Calculated properties

gaseous Nb(SiH2Cl)Cl4 was studied in ωB97X-D3(BJ), where its dipole moment equals 2.06 D.
gaseous MoH2(CH3)Cp was studied in ωB97X-D3(BJ), where its dipole moment equals 2.56 D.